{"compound": "the reaction Ru(C2H4)* → Ru* + C2H4* on Ru(0001)", "method": "rev-vdW-DF2", "remark": "this method missed its lab check", "activation energy (E_a) relative to the adsorbed reactant state [eV]": 0.53}
{"compound": "surface reaction CHNH₂_ads → CHNH_ads + H_ads on single-crystal Mo(110)", "method": "optB88-vdW//rev-vdW-DF2", "remark": "the same calculation in rev-vdW-DF2 missed its lab check", "activation energy (E_a) relative to the adsorbed reactant state [eV]": 0.74}